Formula, Symmetry, Case, Theory, Remark, "Eem^vert (e⁻ capture, initial q = 0) [eV]", Vertical photoionisation energy for electron release from charge state -1 [eV]
monoclinic HfO2, P21/c, "Sn on Hf's site next to Ta on Hf's site, net spin 1 μB at charge 0 and 0 μB at charge -1", DFT-r2SCAN, one charge is never the lowest (negative U); such energies were too low in their lab check, 0.17, 2.26